## NbSi4C3Ge2 (P3m1), at 9 GPa
GFN1-xTB (tight binding) results
mean atomic volume: 13.1 A^3/atom

## SrI2 (Fm-3m), +3% biaxial strain in the (001) plane
PBE+D3(BJ) results
calculated direct band gap: 2.972 eV

## ordered Hg0.5Cd0.5S0.5Te0.5 (P3m1, trigonal)
Stillinger-Weber (force field) results
mean atomic volume: 29.0 A^3/atom

## TiNbN2 (Pmm2, orthorhombic)
MACE-MPA-0 (machine-learned potential) results
mean atomic volume: 10.4 A^3/atom